NaTl-type LiCd (Fd-3m) by PBE => density 5.20 g/cm³, energy above competing phases -75 meV/atom, cohesive energy 1.44 eV/atom, states at Fermi level 0.34 per eV per atom
rhombohedral Fe₂YO₄ (R3̄m, no. 166) by r2SCAN+rVV10 => formation energy -2.40 eV per atom
tetragonal BeCa₂N₂ (I4/mmm, no. 139), start: r²SCAN by G₀W₀@r2SCAN => least direct gap by G0W0 from r2SCAN 2.48 eV, excess of the least direct gap over the band gap by G0W0 from r2SCAN 0.08 eV
tetragonal Ba₃SiO₃ (I4̄2m, no. 121), gap: HSE06, wavelength: 808, thickness: 500 by r2SCAN with independent particles and HSE06's gap => spread of the onset of absorption between polarisations 0.01 eV, absorption coefficient at 808 nm 8.29 per μm, limiting solar efficiency of a film 500 nm thick 32.9 %, electronic permittivity by independent particles 7.43
Ag2AuSbS3 (Cc) by HSE06 => computed band gap 1.97 eV
FeSnF4 (I4) by r2SCAN+U => computed least direct gap 3.20 eV
RbMnCrF6 (F-43m) by r2SCAN+U => density 3.83 g/cm³, energy above competing phases 8 meV/atom; vs observed: RbMnCrF6 (cubic, Fd-3m): density 3.768 g/cm³ (X-ray density)
monoclinic TiRbCl₃ (C2/m, no. 12) by r2SCAN+U+rVV10 => density 3.00 g/cm³
TlCdO2Br (P21/m) by r2SCANh => formation energy -0.85 eV per atom
monoclinic MoFe₅Li₄O₁₀ (C2, no. 5) by r2SCAN+U => density 4.88 g/cm³, energy above competing phases 23 meV/atom
rhombohedral AlSbO₃ (R3̄, no. 148) by rev-vdW-DF2 => exfoliation energy 12.3 meV/Å²
triclinic AuAgF₅ (P1̄, no. 2) by r2SCAN => magnetic moment 0.00 μB per atom
Ba3SnN (P4/mmm) by r2SCAN => largest atomic moment 0.33 μB, magnetisation 0.05 T, size of the spin polarisation at Fermi level 74 %, lead of parallel spins over the best other order 0.0 meV per magnetic atom
trigonal ZnMg₂P₂ (P3̄m1, no. 164) by r2SCAN => electronic permittivity by r2SCAN 9.36
monoclinic Pa₄CoEr₂O₁₄ (C2/m, no. 12) by r2SCAN+U => formation energy -3.81 eV per atom
rhombohedral Cr₄Fe₉Mg₃O₂₄ (R3, no. 146) by r2SCAN => formation energy -2.00 eV per atom